A C atom (in C5MoO5; bonded to O, and to 3 Pt of the surface) of reacted Mo(CO)6 (split into C5MoO5 (on Pt) and CO (on Pt)) on clean Pt(111) (θ = 0.94 nm⁻²) was studied in r2SCAN ΔSCF on r2SCAN+rVV10 geometries (remark: not checked against measurements; other products may be lower), where its C 1s core-level shift (work function of the adsorbate-free surface added) with respect to C bound to O and Mo in gaseous molybdenum hexacarbonyl equals -1.85 eV, its initial-state part of the C 1s shift (relative to C bonded to O and Mo in gaseous hexacarbonylmolybdenum, after adding the adsorbate-free surface's work function) equals 1.22 eV and its final-state (screening) part of the C 1s shift (relative to C bonded to O and Mo in gaseous hexacarbonylmolybdenum, after adding the adsorbate-free surface's work function) equals -3.07 eV. Within HSE06, a Ga atom (bonded to 3 O at 1.88 to 2.08 Å and 1 Ga at 2.61 Å; 1.5 Å from the defect's centre; 0.7 Å into the β-Ga2O3 from the interface) at an O vacancy (charge 0; 0.8 Å into the β-Ga2O3 from the interface) in a stack of amorphous Al2O3 on the (-201) surface of β-Ga2O3 (remark: one small model of the interface; the glass has partly ordered) is found to have a net charge on Ga from ground-state IAO population analysis of 0.69 e.